tetragonal RbCu4S3 (space group P4/mmm) / HSE06 hybrid DFT (remark: doubtful: the average over energy may be far from the value at the Fermi level itself, and can even change the other way) / average DOS within approximately ±0.2 eV of the Fermi level 0.362 states/eV per atom
hexagonal YZn3Al2 (space group P6/mmm) / r2SCAN+SOC / volume per atom 17.3 A^3/atom
cubic Pt2Al (space group Fm-3m) / optB88-vdW / average DOS within approximately ±0.2 eV of the Fermi level 0.314 states/eV per atom / average Fermi velocity 9.600 10⁵ m/s
rhombohedral CdMgSSe (space group R3m), (0001)-plane biaxial strain: +1.5%, cell clamped out of plane / HSE06 hybrid DFT / computed direct band gap 2.136 eV
orthorhombic Ba2HfO4 (space group Pbam) / DFT (PBEsol) / computed band-gap energy 2.91 eV
tetragonal BaAu2ZnGa (space group I-4m2) / DFT-LDA / average DOS within approximately ±0.2 eV of the Fermi level 0.495 states/eV per atom
cubic ZrRu2Si (space group Fm-3m), uniaxial strain ε = -2% along [001] / MGGAC / computed band-gap energy 0.32 eV
monoclinic AgAlSe2O8 (space group C2/m) / r2SCAN0 / computed direct band gap 5.085 eV
hexagonal ZrAu3 (space group P6_3/mmc) / r2SCAN meta-GGA / calculated density 15.29 g/cm³ / average nearest-neighbour interatomic distance 2.920 Å / a 6.042 Å / lattice constant c 4.685 Å / avg. NN distance at the Au site (12 neighbors) 2.971 Å
hexagonal V2GaC (space group P6_3/mmc), [11-20] axis strained by +3.6%, remaining dimensions unchanged / PET-OMat-S (machine-learned potential) (remark: without LO-TO splitting) / highest Γ-point phonon frequency 671 cm-1
hexagonal CsZnAs (space group P6_3/mmc) / MS2 / volume per atom 30.4 A^3/atom
hexagonal HfTi2 (space group P6/mmm) / HSE06 hybrid DFT (remark: without LO-TO splitting) / highest Γ-point phonon frequency 189 cm-1
tetragonal Ti2Cu3Ga (space group P4/mmm) / HSE06 hybrid DFT / formation energy per atom -0.10 eV/atom
trigonal Zn6Se5S (space group P31m) / MS2 / hole conductivity effective mass (directional harmonic mean) 0.344 mₑ
cubic RbLiHgTe (space group F-43m) / r2SCAN+D3(BJ) / formation energy per atom -0.70 eV/atom
monoclinic Bi2TlO4F (space group C2/m), in the Bi2InO4F lattice / r2SCAN+D3(BJ) / computed direct band gap 2.149 eV
LiMoOsAl (space group F-43m), -1.2% biaxial strain in the (001) plane / r2SCAN+SOC / average DOS within approximately ±0.2 eV of the Fermi level 0.105 states/eV per atom / strain energy 3.385 meV per atom / mean in-plane stress σ∥ (positive = tensile) -3.272 GPa
tetragonal LuScV2O8 (space group I-4m2) / DFT (PBEsol) / lowest optical phonon frequency at Γ (imaginary shown as negative) 92.11 cm-1
trigonal BiSc3In2N6 (space group P3m1) / HSEsol / computed band-gap energy 1.25 eV
hexagonal LaFBr2 (space group P6_3/mmc), [11-20] axis strained by +1.5%, remaining dimensions unchanged / HSE06+D3 / computed direct band gap 5.118 eV / strain energy 1.498 meV per atom / uniaxial stress (tension positive) 1.227 GPa
monoclinic LaAu2Sn2 (space group P2_1/m) / HSE06 hybrid DFT / lowest optical phonon frequency at Γ (imaginary shown as negative) 23.09 cm-1
monoclinic CuCoS2 (space group P2_1/m) / DFT (PBEsol) / formation energy per atom -0.38 eV/atom
tetragonal Zr2NiIn (space group P4/mmm) / DFT (PBEsol) / incompressibility 120 GPa
tetragonal Zn2AgInTe4 (space group I-42m) / PET-MAD-S 1.6+D3(BJ) (machine-learned potential) / formation energy per atom -0.45 eV/atom